Calculated properties

r2SCAN shifted to the HSE06 gap gives Sr3PoO6 in P21/c a refractive index at long wavelengths of 1.91, an electronic permittivity of 3.64, a refractive index at 589 nm of 1.96, a birefringence at long wavelengths of 0.019, a birefringence at 589 nm of 0.020 and a Abbe number of 24.
r2SCAN+rVV10 predicts that HgAsP in Cm has a calculated band gap with spin-orbit coupling of 0.00 eV.
r2SCAN+U gives CeNiV2O8 (cerium nickel vanadium oxide) in #164 an electrons per atom (filled shells, V 3d) of 2.9, a band centre from the valence band top (filled shells, V 3d) of -3.11 eV, an electrons per atom (filled shells, O 2p) of 4.7 and a band centre from the valence band top (filled shells, O 2p) of -2.32 eV.
r2SCAN meta-GGA predicts that intermetallic MgCu5Zn2 in #71 has a width of hyperbolic range of 0.00 eV and a mean interband ε2 from 800 to 2500 nm of 26.
r2SCAN meta-GGA predicts that MgRhSi3 (magnesium rhodium silicide) in #44 has a field gradient Vzz (Mg) of 1.62 ×10²¹ V/m², a field gradient's asymmetry (Mg) of 0.41, a quadrupole coupling size (Mg) of 7.79 MHz, a highest NQR line (Mg) of 2.27 MHz, a field gradient Vzz (Rh) of -8.49 ×10²¹ V/m² and a field gradient's asymmetry (Rh) of 0.69.
r2SCAN+rVV10 predicts that MnTa2NbS8 (manganese tantalum niobium sulfide) in #25 has a largest spin moment within a sphere of 2.52 μB.
r2SCAN+rVV10 shifted to the HSE06 gap predicts that Rb3Y3HfS8 (rubidium yttrium hafnium sulfide) in #166 has a refractive index at 589 nm (across c) of 2.34 and a refractive index at 589 nm (along c) of 2.18.
r2SCAN+rVV10 gives Ba2HgNpS6 (barium mercury neptunium sulfide) in #14 a band centre from the valence band top (filled shells, Np 5f) of -1.09 eV, an electrons per atom (filled shells, S 3p) of 4.8 and a band centre from the valence band top (filled shells, S 3p) of -1.69 eV.
r2SCAN meta-GGA predicts that SrCu2In3 in P6/mmm has a formation energy of -0.25 eV per atom.
r2SCAN meta-GGA gives NbCoRu in P63/mmc a permittivity at 633 nm (ε1) of 14 and a permittivity at 633 nm (ε2) of 40.
r2SCAN meta-GGA predicts that Ba2CaOs3O12 (barium calcium osmium oxide) in #5 has an electron density of states mass of 7.2 m_e, an effective density of conduction states at 300 K of 4.9e+20 per cm³, a distance to the next conduction band of its spin of 0.00 eV, a hole mass of 2.8 m_e, a hole density of states mass of 4.2 m_e and an effective density of valence states at 300 K of 2.2e+20 per cm³.
r2SCAN meta-GGA gives Be2Sn2AsP3 in #5 an energy above hull of 6 meV/atom, a cohesive energy of 3.68 eV/atom, a density of 4.30 g/cm³ and a formation energy with spin-orbit coupling of -0.281 eV/atom.
r2SCAN+U+rVV10 gives CsMn2PdBr8 in P-1 an electrons per atom (filled shells, Cs 5p) of 6.0, a band centre from the valence band top (filled shells, Cs 5p) of -6.79 eV, an electrons per atom (filled shells, Mn 3d) of 5.2, a band centre from the valence band top (filled shells, Mn 3d) of -3.38 eV, an electrons per atom (filled shells, Pd 4d) of 8.7 and a band centre from the valence band top (filled shells, Pd 4d) of -3.11 eV.
r2SCAN meta-GGA predicts that LiCe2N3 (lithium cerium nitride) in #71 has an electron mass (along b) of 7.2 m_e, an electron mass (along a) of 28 m_e and an electron mass (along c) of 34 m_e.
r2SCAN meta-GGA predicts that Ca3Ge2Si2 in C2/m has a volume of 23.2 Å³ per atom.
r2SCAN+rVV10 gives intermetallic Pd2PtBi6 in #162 an electrons per atom (filled shells, Bi 6p) of 3.1 and a band centre from the Fermi level (filled shells, Bi 6p) of -2.87 eV.
r2SCAN+rVV10 gives Tm5Sb3 (thulium antimonide) in #62 a states at Fermi level with spin-orbit coupling of 0.63 per eV per atom.
r2SCAN meta-GGA predicts that intermetallic SrPdTl2 in #63 has a reflectance (450 nm) of 53 %, a reflectance (550 nm) of 58 %, a reflectance (633 nm) of 56 % and a reflectance (650 nm) of 55 %.
r2SCAN meta-GGA gives intermetallic Mg6Au5 in #71 a states at Fermi level with spin-orbit coupling of 0.31 per eV per atom.
r2SCAN meta-GGA gives intermetallic Ni2Ir in #164 an absorption of a small sphere in water (400 to 700 nm) of 11 μm²/μm³ and an absorption of a small sphere in water (700 to 1350 nm) of 2.9 μm²/μm³.
r2SCAN meta-GGA predicts that intermetallic Mn3Zn2Ga2 in #12 has a net magnetic moment of 1.47 μB per atom.
r2SCAN meta-GGA gives Ba3LaTa3O12 in R3m a distance to the next valence band of 0.00 eV.
r2SCAN+rVV10 predicts that Hg5S4Cl2 in #8 has a calculated least direct gap of 0.48 eV and a calculated band gap with spin-orbit coupling of 0.45 eV.
r2SCAN meta-GGA gives TiFe2Pd9 in P4/mmm a mean Bader basin volume (Ti) of 9.5 Å³, a mean Bader basin volume (Fe) of 10.9 Å³ and a mean Bader basin volume (Pd) of 15.9 Å³.